First-principles data

crystal  system  method  remark  Eth (thermochemical, 0 K) [eV]
gas-phase dissociative electron attachment e⁻ + ZnMePh → ZnMe⁻ + Ph  -  B2GP-PLYP-D3(BJ)//ωB97X-D3(BJ)  not checked against measurements  2.82
dissociative electron attachment to gas-phase AlCl₂(NH₂) yielding Cl⁻ and AlCl(NH₂)  -  r2SCAN-D4//ωB97X-D3(BJ)  not checked against measurements  1.43
gas-phase dissociative ionization e⁻ + CrO2HEt → CrO2H + C2H5⁺ + 2 e⁻  -  ωB97M-V//ωB97X-D3(BJ)  not checked against measurements; unsure, as CCSD(T) disagrees; the double hybrid and the other functionals disagree  10.20
ionizing electron–Fe(CO)₄(NH₃) collision in the gas phase that yields the Fe(CO)₃(NH₃) cation, a neutral CO fragment and 2 free electrons  -  r2SCAN-D4//ωB97X-D3(BJ)  not checked against measurements; the double hybrid and the other functionals disagree; a ground state's spin is unsure  8.64
gas-phase dissociative electron attachment e⁻ + Co(CO)(NO)(NCMe) → Co(CO)(NCMe) + NO⁻  NCMe: acetonitrile  ωB97M-V//ωB97X-D3(BJ)  not checked against measurements; the double hybrid and the other functionals disagree; spin-contaminated  1.37
gas-phase dissociative ionization e⁻ + ZrMeF2 → ZrMeF⁺ + F + 2 e⁻  -  ωB97M-V//ωB97X-D3(BJ)  not checked against measurements  13.56
ionizing electron–CoCl(OH) collision in the gas phase that yields the CoCl cation, a neutral OH fragment and 2 free electrons  -  ωB97M-V//ωB97X-D3(BJ)  not checked against measurements  12.79
reaction WF₂(NH₂)(g) + e⁻ → WF₂⁻(g) + NH₂(g)  -  B2GP-PLYP-D3(BJ)//ωB97X-D3(BJ)  not checked against measurements; a ground state's spin is unsure  2.89
gas-phase ion-pair formation e⁻ + Mo(NtBu)2(NH2)2 → Mo(NtBu)2(NH2)⁺ + NH2⁻ + e⁻  -  ωB97M-V//ωB97X-D3(BJ)  not checked against measurements  9.60
the gas-phase dissociative ionization e⁻ + Ta(NtBu)Br2 → TaBr2 + NtBu⁺ (rearranged) + 2 e⁻  -  B2GP-PLYP-D3(BJ)//ωB97X-D3(BJ)  not checked against measurements; a ground state's spin is unsure  12.57
electron-impact ion-pair formation from gas-phase WO₂H₂ giving WO₂H⁺ and H⁻  -  r2SCAN-D4//ωB97X-D3(BJ)  not checked against measurements  11.74
gas-phase EI fragmentation CF₂BrCF₂Br + e⁻ → [CF₂BrCFBr]⁺ + F + 2e⁻  parent molecule: 1,2-dibromotetrafluoroethane  B2GP-PLYP-D3(BJ)//ωB97X-D3(BJ)  this method's mean absolute error is over its lab check's limit  13.23
gas-phase dissociative electron attachment e⁻ + TiMeCl → TiMe + Cl⁻  -  PBE0-D3(BJ)//ωB97X-D3(BJ)  not checked against measurements  1.35
the gas-phase dissociative electron attachment e⁻ + SiMe2(SiH3) → SiMe(SiH3) + CH3⁻  -  PBE0-D3(BJ)//ωB97X-D3(BJ)  not checked against measurements  3.07
gas-phase dissociative ionization e⁻ + isoprene → CH3CCH2⁺ + C2H3 + 2 e⁻  parent molecule: 2-methyl-1,3-butadiene  CCSD(T)//ωB97X-D3(BJ)  -  12.37
the gas-phase dissociative ionization e⁻ + Sb(vinyl)Cl2 → SbCl2 + C2H3⁺ + 2 e⁻  -  ωB97M-V//ωB97X-D3(BJ)  not checked against measurements  11.26
ionizing collision of an electron with a free SiH(OH) molecule producing Si(OH) + H⁺ + 2e  -  r2SCAN-D4//ωB97X-D3(BJ)  not checked against measurements  16.61
gas-phase DEA reaction AsCl₂(NCO) + e⁻ → AsCl(NCO)⁻ + Cl  -  PBE0-D3(BJ)//ωB97X-D3(BJ)  not checked against measurements  1.43
gas-phase dissociative ionization e⁻ + FeCp(NH2) → Fe(NH2) + Cp⁺ + 2 e⁻  -  ωB97M-V//ωB97X-D3(BJ)  not checked against measurements; a ground state's spin is unsure  12.15
gas-phase dissociative electron attachment e⁻ + Ge(NMe2)3 → Ge(NMe2)2⁻ + NMe2  -  ωB97M-V//ωB97X-D3(BJ)  not checked against measurements  0.97
fragmentation of gaseous GeH₂(NH₂)₂ into GeH₂(NH₂) and NH₂⁻ upon electron capture  -  CCSD(T)//ωB97X-D3(BJ)  not checked against measurements  2.92
gas-phase dissociative ionization e⁻ + SeCl(OiPr) → SeCl⁺ + OiPr + 2 e⁻  -  ωB97M-V//ωB97X-D3(BJ)  not checked against measurements  11.69
gas-phase EI fragmentation CrCl₄ + e⁻ → [CrCl₃]⁺ + Cl + 2e⁻  -  r2SCAN-D4//ωB97X-D3(BJ)  not checked against measurements  12.73
the gas-phase dissociative electron attachment e⁻ + GeCl3(NHtBu) → GeCl3⁻ + NHtBu  -  ωB97M-V//ωB97X-D3(BJ)  not checked against measurements  -0.50